1. Hf₃V₄N₇ (#12): r²SCAN+SOC E_form -1.48 eV/atom
2. MgGe₂Sn₂O₅ (#8), on the lattice of MgCd2Sn2O5: PBEsol (remark: doubtful: a control may not isolate what it is meant to, or may not be quite as described) directionally averaged hole effective mass (harmonic mean) 1.266 m0
3. La₃Ru₂Zn₄ (#12): HSE06 E_form -0.32 eV/atom
4. CaInI₃ (#63): rVV10 E_form -1.51 eV/atom
5. Cd₂InVAs₄ (#82): PET-OMat-S (machine-learned potential) cell volume per atom 27.3 Å³ per atom
6. KNCO (#160): GW (G0W0@r²SCAN) calculated Eg^dir 8.042 eV
7. CsCl-type RhAl, -2% biaxial strain in the (110) plane: PBEsol density of states within about 0.2 eV of the Fermi energy 0.308 states/eV per atom, mean Fermi speed 5.212 10⁵ m/s, strain energy 14.02 meV per atom, mean in-plane stress σ∥ (positive = tensile) -8.767 GPa
8. PdCo3GeSi3 (R3): r²SCAN calculated density 7.769 g/cc, average nearest-neighbor distance ⟨dNN⟩ 2.341 Å, lattice parameter a 6.380 Å, lattice parameter c 8.006 Å, average Co-site bond length (13 nearest neighbors) 2.597 Å
9. BaNi2Ga (P63/mmc): PBEsol lowest zone-center optical phonon frequency (negative if imaginary) 24.20 cm⁻¹
10. PuPd₂Si₂ (#139), +2.4% biaxial strain in the (110) plane: PBEsol magnetic moment 0.00 μB per atom
11. Hf3Zr3CoSb2 (P-62m): r²SCAN density of states within about 0.2 eV of the Fermi energy 0.675 states/eV per atom
12. InSbSe₄ (#2): rVV10 cell volume per atom 27.5 Å³ per atom
13. Hf₃FeIr₂ (#123), on the lattice of Hf3FeCo2: r²SCAN density of states within about 0.2 eV of the Fermi energy 0.468 states/eV per atom, DOS spin polarization near EF 51.23 %, maximum local spin moment 1.663 Bohr magnetons
14. MnF₃ (#15), spins up-down-up-down: vdW-DF-cx+U (remark: doubtful: it relaxed to a cell whose proportions differ from the given one's by over 8%) magnetic moment 0.00 μB per atom
15. Co₃Ga (#225): LDA magnetic moment 0.89 μB per atom
16. AuGeSb (#198): HSE06 calculated band gap 0.00 eV